First-principles data

Calculations on the gas-phase dissociation SiI(NMe2)3 → SiI(NMe2)2 + NMe2 with B2GP-PLYP-D3(BJ)//ωB97X-D3(BJ) (remark: not checked against measurements) yield a BDE at 0 K of 4.08 eV.

With CCSD(T)//ωB97X-D3(BJ), we obtain for the gas-phase dissociation SiMeI2 → SiMeI + I (remark: not checked against measurements) a BDE at 0 K of 1.84 eV.

Calculations on the reaction Cr(OH)2(g) → Cr(OH)(g) + OH(g) with ωB97M-V//ωB97X-D3(BJ) (remark: not checked against measurements) yield a BDE at 0 K of 4.10 eV.

With CCSD(T)//ωB97X-D3(BJ), we obtain for the gas-phase dissociation GeCl2(CO) → GeCl(CO) + Cl (remark: not checked against measurements) a BDE at 0 K of 3.83 eV.

Calculations on the gas-phase dissociation PhCOOH → Ph + HOCO (parent molecule: benzoic acid) with CCSD(T)//ωB97X-D3(BJ) (remark: not checked against measurements) yield a BDE at 0 K of 4.65 eV.

With PBE0-D3(BJ)//ωB97X-D3(BJ), we obtain for the gas-phase dissociation GeMe3(NEtMe) → GeMe2(NEtMe) + CH3 (remark: not checked against measurements) a BDE at 0 K of 3.16 eV.

Calculations on the fragmentation of RhBr into rhodium and bromine atoms in the vapor phase with ωB97M-V//ωB97X-D3(BJ) (remark: not checked against measurements; includes a large, rough spin-orbit shift; a ground state's spin is unsure; an atom's spin-orbit lowering may be too small) yield a BDE at 0 K of 3.20 eV.

With PBE0-D3(BJ)//ωB97X-D3(BJ), we obtain for the gas-phase dissociation ReOF5 → ReF5 + O (remark: not checked against measurements) a BDE at 0 K of 4.82 eV.